Simulation summary

monoclinic intermetallic RbAu₂Pb₂ in No. 12 | r2SCAN meta-GGA | mean net atomic charge of Rb from Bader analysis: 0.77 e | mean net atomic charge of Au from Bader analysis: -0.65 e | mean net atomic charge of Pb from Bader analysis: 0.26 e
trigonal TiNbSnC (titanium niobium tin carbide) in No. 164 | r2SCAN meta-GGA | mean net atomic charge of Ti from Bader analysis: 1.50 e | mean net atomic charge of Nb from Bader analysis: 1.27 e | mean net atomic charge of Sn from Bader analysis: -0.77 e | mean net atomic charge of C from Bader analysis: -2.00 e
rhombohedral intermetallic BaPt₂Au in No. 166 | r2SCAN meta-GGA | mean net atomic charge of Ba from Bader analysis: 1.39 e | mean net atomic charge of Pt from Bader analysis: -0.53 e | mean net atomic charge of Au from Bader analysis: -0.33 e
tetragonal intermetallic Ti₃TaIr₁₂ in No. 123 | r2SCAN meta-GGA | mean net atomic charge of Ti from Bader analysis: 1.64 e | mean net atomic charge of Ta from Bader analysis: 1.79 e | mean net atomic charge of Ir from Bader analysis: -0.56 e
trigonal La₃MgP₂N₆ in No. 164 | r2SCAN meta-GGA | mean net atomic charge of La from Bader analysis: 1.93 e | mean net atomic charge of Mg from Bader analysis: 1.73 e | mean net atomic charge of P from Bader analysis: 2.27 e | mean net atomic charge of N from Bader analysis: -2.01 e
tetragonal intermetallic NiRh₁₂Ir₃ in No. 123 | r2SCAN meta-GGA | mean net atomic charge of Ni from Bader analysis: 0.25 e | mean net atomic charge of Rh from Bader analysis: 0.02 e | mean net atomic charge of Ir from Bader analysis: -0.16 e
η2-CuAl | r2SCAN meta-GGA | mean net atomic charge of Cu from Bader analysis: -1.47 e | mean net atomic charge of Al from Bader analysis: 1.47 e
CoGeS in P21/c | r2SCAN meta-GGA | mean net atomic charge of Co from Bader analysis: 0.19 e | mean net atomic charge of Ge from Bader analysis: 0.47 e | mean net atomic charge of S from Bader analysis: -0.66 e